Simulation summary

Task: estimate the r2SCAN result for Y4NiSn8 in Pmm2.
Answer: elastic constant C44 41.7 GPa, elastic constant C55 38.0 GPa and elastic constant C66 56.4 GPa

Task: estimate the r2SCAN+U result for monoclinic BaMn3O6 in C2/m, no. 12.
Answer: elastic constant C46 -2.3 GPa

Task: estimate the r2SCAN result for triclinic Tl3B3S10 in P-1, no. 2.
Answer: elastic constant C44 20.3 GPa, elastic constant C55 12.5 GPa, elastic constant C66 9.9 GPa, elastic constant C14 -0.6 GPa, elastic constant C15 -4.4 GPa and elastic constant C16 5.5 GPa

Q: What does r2SCAN give for YSc2As in Cmcm?
A: The elastic constant C44 is 38.0 GPa, the elastic constant C55 is 61.7 GPa and the elastic constant C66 is 56.4 GPa.